Computed values

formula & space group & system & method & remark & result \\
\hline
Tl2CdPbS4 & I-42m & - & TM & - & E$_{form}$ -0.37 eV per atom \\
Cd$_{2}$SnGeP$_{3}$As & Pc, monoclinic & - & CAM-B3LYP & doubtful: it includes the strain energy of another functional's geometry & ΔE relative to the P1 configuration 57.52 meV atom⁻¹ \\
La$_{2}$Au$_{3}$Al$_{4}$Ge & P-4m2, tetragonal & - & HSEsol+SOC & - & computed bandgap 0.00 eV \\
C$_{6}$H$_{11}$AuCl$_{2}$S$_{3}$ & P2$_{1}$2$_{1}$2$_{1}$, orthorhombic & uniaxially strained by +1% along [001] & HSE06+D3 & - & computed bandgap 4.64 eV \\
FeRhNi$_{4}$ & Amm2, orthorhombic & (001) plane strained biaxially by +2%, remaining dimensions unchanged & r²SCAN & - & near-Fermi-level density of states (DOS, window half-width ≈ 0.2 eV) 0.786 states/eV per atom; spin polarization near the Fermi level -68.79 %; largest atomic spin magnetic moment 3.154 μB \\
AgInSn & C2/m, monoclinic & - & PET-OMat-S (machine-learned potential) & doubtful: it relaxed to a cell whose proportions differ from the given one's by over 8% & G$_{Hill}$ 4.65 GPa; Hill Young's modulus E$_{H}$ 13.47 GPa; polycrystalline Poisson's ratio ν (Hill average) 0.447; polycrystalline longitudinal sound velocity 2.572 km s⁻¹; polycrystalline shear wave velocity 0.795 km s⁻¹; elastic-constant Debye temperature T$_{D}$ 91.41 K \\
1T-PtS$_{2}$ & - & under +1.12% shear between [1-100] and [0001] & r²SCAN+D3(BJ)-ATM & - & E$_{strain}$ 0.147 meV atom⁻¹; τ 0.219 GPa \\
Ba$_{2}$SrScO$_{6}$ & Fm-3m, cubic & at 6 gigapascals & GGA-PBEsol & - & computed bandgap 0.00 eV \\
Ge$_{4}$Zn$_{2}$O$_{4}$Br$_{3}$Cl & P1, triclinic & - & r²SCAN+rVV10 & - & cell length a 6.094 Å; b-axis lattice constant 6.726 Å; lattice constant c 6.992 Å; ρ$_{calc}$ 4.897 g/cm3; avg. NN distance r$_{NN}$ 2.145 Å; minimum first-shell coordination distance d$_{min}$ of Cl 2.438 Å \\
TaWZrS$_{6}$ & Cm, monoclinic & - & r²SCAN+D3(BJ) & - & near-Fermi-level density of states (DOS, window half-width ≈ 0.2 eV) 0.346 states/eV per atom \\
MoPSb & Cmc21 & -1.6% biaxial strain in the (100) plane & MACE-MPA-0 (machine-learned potential) & - & E$_{strain}$ 6.809 meV atom⁻¹; average in-plane stress (tensile positive) -4.040 GPa \\
weberite-type La$_{3}$NbO$_{7}$ & Pnma, orthorhombic & - & r²SCAN & - & frequency of the lowest Γ-point optical mode (negative values denote imaginary frequencies) 31.63 cm-1; mean clamped-ion dielectric constant 4.578; mean long-wavelength refractive index 2.140 \\
TaAg2Cu & P4/mmm & - & PET-OMat-S (machine-learned potential) & - & single-crystal elastic constant C44 62.98 GPa; polycrystalline Poisson's ratio ν (Hill average) 0.360; polycrystalline longitudinal sound velocity 3.835 km s⁻¹; polycrystalline shear wave velocity 1.792 km s⁻¹; elastic-constant Debye temperature T$_{D}$ 237.2 K \\
Ruddlesden–Popper Sr$_{3}$V$_{2}$O$_{7}$ & I4/mmm, tetragonal & uniaxially strained by +1.2% along [100] & r²SCAN & - & volume per atom 12.5 Å^3/atom \\
Y$_{3}$ScGeBiS$_{2}$ & Pm, monoclinic & - & r²SCAN & - & volume per atom 24.0 Å^3/atom \\
Pd6Ni2AuSn3 & C2/m & - & r²SCAN & - & near-Fermi-level density of states (DOS, window half-width ≈ 0.4 eV) 0.354 states/eV per atom \\